Simulation summary

Q: What does r²SCAN+rVV10 give for W2B(001) deposited on Rb2Se3(010)?
A: The shortest nearest-neighbor distance across the interface is 2.51 Å and the interface dipole is 2.42 eV.